DFT results

- NbTa10(0 0 1) [C2/m, monoclinic], 14.2 Å thick layer: rev-vdW-DF2 (remark: doubtful: it includes the strain energy of another functional's geometry) E_surf 3.0 J/m²
- Fe2Mo(10-10) [P6_3/mmc, hexagonal], 4.0 Å thick layer: EAM (force field) E_surf 2.2 J/m²